Calculated properties

r2SCAN with HSE06 band edges run on Ba2InNbO6 in #225, K_Ba center, in the growth that favours it most finished: energy of defect formation with the Fermi level at the gap centre = -0.46 eV
r2SCAN with HSE06 band edges run on 2H delafossite AgCoO2, S_O center, in the growth that favours it most finished: energy of defect formation with the Fermi level at the gap centre = 3.56 eV
r2SCAN+rVV10 with HSE06 band edges run on ScI3 in #148, I_i center, in the growth that favours it most finished: energy of defect formation with the Fermi level at the gap centre = 3.01 eV
r2SCAN+rVV10 with HSE06 band edges run on ScSbSe3 in P21/m, F on Se's site, site 2e at 0.09 0.25 0.83, in the growth that favours it most finished: energy of defect formation with the Fermi level at the gap centre = 1.28 eV